Calculated properties

| Crystal | Symmetry | Case | Functional | Mean atomic volume [Å³/atom] |
|---|---|---|---|---|
| YAgSeS | P3m1, no. 156 | +1% biaxial strain in the (0001) plane | CHGNet 0.3.0 (machine-learned potential) | 25.4 |
| HfSnS4 | Cm, no. 8 | - | rev-vdW-DF2 | 22.8 |